{"formula": "the reaction HCOOH* → HCO* + OH* on Ru(10-15) precovered with 1.8 PhEt per nm²", "case": "1.69 nm² cell, PhEt: ethylbenzene", "xc": "rev-vdW-DF2", "remark": "this method missed its lab check on clean surfaces' barriers; an adsorbed state may be short-lived", "activation barrier from the adsorbed reactant [eV]": 0.28}
{"formula": "amorphous InGaZnO₄ with a low mass density of 5.53 g cm⁻³", "case": "random O atom, defect-free", "xc": "r2SCAN with a full core hole", "remark": "such values missed their lab check; a learned potential made the glass", "centroid of the O K-edge absorption (over 528 to 548 eV, with 1 eV broadening, calibrated to ZnO's measured peak, mean over the 5 sites where it's bonded to 2 Ga and 1 Zn) [eV]": 538.71, "centroid of the O K-edge absorption (over 528 to 548 eV, with 1 eV broadening, calibrated to ZnO's measured peak, mean over the 5 sites where it's bonded to 1 Ga and 2 Zn) [eV]": 538.67, "centroid of the O K-edge absorption (over 528 to 548 eV, with 1 eV broadening, calibrated to ZnO's measured peak, mean over the 4 sites where it's bonded to 1 Ga and 3 Zn) [eV]": 538.59, "centroid of the O K-edge absorption (over 528 to 548 eV, with 1 eV broadening, calibrated to ZnO's measured peak, mean over the 5 sites where it's bonded to 2 In, 1 Ga and 1 Zn) [eV]": 538.42, "centroid of the O K-edge absorption (over 528 to 548 eV, with 1 eV broadening, calibrated to ZnO's measured peak, mean over the 5 sites where it's bonded to 2 In and 2 Zn) [eV]": 538.30}
{"formula": "4H-SiC", "sg": "P6₃mc, No. 186", "case": "Tiᵢ center, 4H polytype, charge +4, atom: C with 4 Si at 1.94 to 2.11 Å and 1 Ti at 1.97 Å, 2.0 Å from the defect", "xc": "PBEsol ΔSCF on r2SCAN geometries", "remark": "such values missed their lab check", "core-level C 1s binding-energy shift (relative to the same site in the perfect crystal) [eV]": 2.63, "core-level C 1s binding-energy shift (relative to the mean over C's sites in the perfect crystal) [eV]": 2.61}
{"formula": "In₂O₃ (amorphous)", "case": "O atom (bonded to 3 In; to 4 In without the defect; 3.60 Å from the defect) at an O vacancy with one H 2.8 Å away (charge -1; as H on metal; the missing O was bonded to 4 In; the metals nearest to the vacant site are In at 1.8 Å, In at 2.1 Å, In at 2.1 Å, In at 2.6 Å and In at 3.7 Å)", "xc": "r2SCAN meta-GGA", "remark": "not checked against measurements; a learned potential made the glass; it may ionize in a larger cell; metals trap two of the electrons, and in HSE06 such forms are almost never as stable as charge +1; without the cell's charged background, about 0.2 eV higher per unit of positive charge; with the core hole its sign may differ", "initial-state O 1s binding-energy shift (relative to its element's mean in the defect-free film) [eV]": 0.03, "initial-state O 1s binding-energy shift (relative to the same atom without the defect) [eV]": 0.18}
{"formula": "amorphous In-Ga-Zn oxide (In:Ga:Zn = 3:2:1)", "case": "O atom (neighbours Ga at 1.81 Å (which has 4 O), In at 2.10 Å (5 O), In at 2.18 Å (5 O), In at 2.61 Å (6 O)), defect-free, quenched sample 1, 1 eV broadening, energy scale calibrated to ZnO's measured peak", "xc": "r2SCAN with half a core hole", "remark": "not checked against measurements; a learned potential made the glass", "peak cross-section of the O K-edge absorption (1st of 4 peaks) [Mb]": 1.12, "peak cross-section of the O K-edge absorption (2nd of 4 peaks) [Mb]": 0.89, "peak cross-section of the O K-edge absorption (3rd of 4 peaks) [Mb]": 0.74, "peak cross-section of the O K-edge absorption (4th of 4 peaks) [Mb]": 0.61}
{"formula": "gaseous BMe2(dmae)", "case": "name: (2-dimethylaminoethoxy)dimethylborane", "xc": "binary-encounter-Bethe (BEB) theory on G0W0 levels//ωB97X-D3(BJ)", "remark": "this method missed its lab check", "peak total electron-impact ionization cross section [Å²]": 24.2}
{"formula": "orthorhombic Si₂CN₄", "sg": "Aea2, No. 41", "case": "Na_{Si} center", "xc": "r2SCAN meta-GGA", "unpaired electrons (charge +3)": 0.0, "unpaired electrons (charge 0)": 1, "unpaired electrons (charge -1)": 0.0, "unpaired electrons (charge -2)": 1, "unpaired electrons (charge -3)": 0.0, "local moment on the Na atom (charge 0, in its PAW sphere) [μB]": 0.00}
{"formula": "adjacent Nb-on-W and Cl-on-S substitution pair in suspended monolayer 2H-WS₂", "xc": "dielectric-dependent range-separated hybrid r2SCAN", "most stable charge with Fermi level in mid gap [e]": 0.00, "highest stable charge [e]": 0.00, "lowest stable charge [e]": -1}
{"formula": "clean β-Ga₂O₃(010) slab", "case": "ordered monolayer of the carboxylic acid C5H10O2 (R-COOH → RCOO* + H*, R = butyl, H* on a surface anion), 4.37 molecules per nm², 3 per cell", "xc": "rev-vdW-DF2", "remark": "not checked against measurements; the uncoated surface has a lower, rebuilt form", "reaction energy per molecule (from the uncoated surface and the gas, negative if favourable) [eV]": -2.61, "reaction energy per area (from the uncoated surface and the gas, negative if favourable) [eV/nm²]": -11.4}
{"formula": "gas-phase dissociative electron attachment e⁻ + AlMe2(dmp) → AlMe2⁻ + dmp", "case": "dmp: 3-dimethylaminopropyl", "xc": "CCSD(T)//ωB97X-D3(BJ)", "remark": "not checked against measurements", "thermochemical threshold energy at 0 K [eV]": 3.48}
{"formula": "wurtzite GaN", "case": "Li_{Ga}-Fᵢ associate, net spin 1 μB at charge 0 and 0 μB at charge -1", "xc": "HISS + one-dimensional multiphonon theory with HSE06 coupling", "remark": "the same atoms are lower as another defect; from an extrapolated curve; near or past the s-wave limit, so it only shows fast capture; such values missed their lab check badly, and real capture can be far faster", "direct multiphonon capture cross-section at 300 K (hole capture at charge -1) [cm²]": 2e-14}
{"formula": "2H-MoS2", "sg": "P63/mmc", "case": "F on S's site next to Nb on Mo's site, 2H polytype, at the measured lattice, charge 0", "xc": "r2SCAN meta-GGA", "remark": "such values missed their lab check, which had only other elements", "initial-state S 2p binding-energy shift from the perfect crystal (one atom 2.4 Å from the defect's centre) [eV]": -0.22, "initial-state Mo 3d binding-energy shift from the perfect crystal (mean over 2 atoms 2.5 Å from the defect's centre) [eV]": 0.25, "initial-state S 2p binding-energy shift from the perfect crystal (mean over 2 atoms 2.6 Å from the defect's centre) [eV]": -0.27, "initial-state S 2p binding-energy shift from the perfect crystal (mean over 2 atoms 3.3 Å from the defect's centre) [eV]": -0.23, "initial-state Mo 3d binding-energy shift from the perfect crystal (mean over 2 atoms 3.4 Å from the defect's centre) [eV]": -0.07, "initial-state S 2p binding-energy shift from the perfect crystal (mean over 2 atoms 3.4 Å from the defect's centre) [eV]": 0.04}
{"formula": "Ta vacancy in a stack of amorphous SiO2 between TaN(001) electrodes with 4.0 more O per nm²", "case": "in the electrode's outer plane at interface 1, at a site bonded to 5 N + 1 O, 8.0×10¹³ per cm²", "xc": "r2SCAN meta-GGA", "remark": "one site in one model; includes another atom's leaving its site", "shortest distance across the vacancy, O-N [Å]": 2.59}
{"formula": "hexagonal Ti₃SiC₂", "sg": "P6₃/mmc, No. 194", "case": "vacancy-mediated migration of Fe, on Si's site, paired with a vacancy of Si", "xc": "PBEsol on r2SCAN geometries", "remark": "not checked against measurements", "solute-vacancy binding energy (positive if they attract) [eV]": 0.02}
{"formula": "gas-phase dissociative electron attachment e⁻ + PMe2(NHtBu) → PMe(NHtBu) + CH3⁻", "xc": "CCSD(T)//ωB97X-D3(BJ)", "remark": "not checked against measurements", "thermochemical threshold energy at 0 K [eV]": 2.89}
{"formula": "a-In-Zn-O (cation ratio In:Zn = 1:2)", "case": "In atom (bonded to 5 O; 4.00 Å from the defect) at interstitial H (charge -1; as H on metal; nearest metals Zn at 1.6 Å, Zn at 1.7 Å, In at 2.8 Å, Zn at 2.8 Å and Zn at 3.3 Å)", "xc": "r2SCAN meta-GGA", "remark": "not checked against measurements; a learned potential made the glass; usually not the lowest form at this charge; without the cell's charged background, about 0.2 eV higher per unit of positive charge; with the core hole its sign may differ", "initial-state In 1s binding-energy shift (relative to its element's mean in the defect-free film) [eV]": -0.34, "initial-state In 1s binding-energy shift (relative to the same atom without the defect) [eV]": -0.01}